Compound  Symmetry  System  Method  Theoretical electronic band gap [eV]
Cd3SeTe3Zn  R3m, No. 160  -1.5% biaxial strain in the (10-10) plane  HSE06  1.27